First-principles data

## triclinic Ag₂PdF₅ [No. 2]
r2SCAN meta-GGA results
a-axis length: 5.470 Å
unit-cell edge length b: 6.101 Å
cell parameter along the c axis: 8.274 Å

## orthorhombic Cu₅NiPt₂ [No. 55], neutral Ni vacancy (V_Ni), 32-atom supercell
SOGGA results
DOS within ~0.4 eV of EF: 0.794 states/eV per atom

## TiMo3Te8 [P-6m2], neutral Te vacancy (site 1 of 4), 36-atom cell, from the pure elements
rVV10 results
energy of formation: 2.12 eV

## cubic NiPdSb [No. 216], Pb dopant on a Sb site (Pb_Sb), substituted fraction x = 1/8
PBEsol+DMFT results
max. long-lived d moment (PM state): 0.090 μB
largest instantaneous d-shell magnetic moment: 0.973 μB